Calculated properties

MACE-MPA-0 (machine-learned potential) predicts that Ti2IrAl3 (Cmmm) has a Voigt–Reuss–Hill shear modulus of 70.85 GPa, a VRH-averaged elastic modulus E of 184.1 GPa, an isotropic Poisson ratio (VRH) of 0.299, a polycrystalline longitudinal elastic wave velocity vl of 6.089 km s⁻¹, a polycrystalline transverse sound velocity of 3.258 km s⁻¹ and a θD from elastic constants of 436.4 K.

PBEsol gives Zn7CuO8 (P4/mmm) a total magnetic moment per atom of 0.03 μB per atom.

PBEsol+DMFT gives Co2Ag2Ir3 (Cm) (-1.6% equibiaxial strain in (001)) a largest lasting magnetic moment of any d shell in the paramagnetic regime of 0.914 μ_B, a max. d-shell μ_inst of 1.661 μ_B and a mass enhancement factor of 1.738.

r2SCAN predicts that TiBi2ScO6 (R3) has an elastic stiffness c44 of 59.41 GPa, an isotropic Poisson ratio (VRH) of 0.346, a polycrystalline longitudinal elastic wave velocity vl of 4.788 km s⁻¹, a polycrystalline transverse sound velocity of 2.324 km s⁻¹ and a θD from elastic constants of 331.5 K.

r2SCAN predicts that YBr3 (R-3) has a theoretical minimum direct energy gap of 4.637 eV.

LDA gives CaLa2Se3 (P-3m1) (remark: doubtful: it includes the strain energy of another functional's geometry) an E_f of -2.03 eV atom⁻¹.

WC gives Co4PdCu (P-6) (+1.6% uniaxial strain along [11-20]) a total magnetic moment per atom of 1.18 μB per atom.

r2SCAN predicts that a sheet of Sn3S4Se2 (in-plane strain: +1.5%, biaxial) (remark: doubtful) has an effective mass of electrons of 0.37 m_e.